First-principles data

RPBE on rescaled r2SCAN geometries predicts that cleavage through a sheet of Sn on Si sites in the (001) plane of MoSi2 [I4/mmm] (C11b structure, 2.44 Sn per nm² or 1 per 4 primitive cells of the plane, neutral cell, cut between atomic planes 1.33 Å apart, with Si outermost on both sides) (remark: not checked against measurements) has a change in relaxed work of separation per Sn atom (bulk-to-surface segregation energy, negative if embrittling) of -2.62 eV, a relative change in relaxed W_sep vs. the pure crystal of -23.2 % and an ideal work of separation to form two relaxed surfaces of 3.34 J/m².

r2SCAN+rVV10 on r2SCAN geometries predicts that cleavage along a (111) plane doped with Sn at Ir sites in Ir [Fm-3m] (3.91 Sn per nm² or 1 per 4 primitive cells of the plane, neutral cell, cut between atomic planes 2.22 Å apart) (remark: the same calculation in r2SCAN missed its lab check) has a change in relaxed work of separation per Sn atom (bulk-to-surface segregation energy, negative if embrittling) of -1.81 eV and a relative change in relaxed W_sep vs. the pure crystal of -19.3 %.

r2SCAN gives cleavage along a (111) plane doped with Sn at Cu sites in Cu [Fm-3m] (2.01 Sn per nm² or 1 per 9 primitive cells of the plane, neutral cell, cut between atomic planes 2.06 Å apart) (remark: this method missed its lab check) a change in relaxed work of separation per Sn atom (bulk-to-surface segregation energy, negative if embrittling) of -1.56 eV and a relative change in relaxed W_sep vs. the pure crystal of -16.0 %.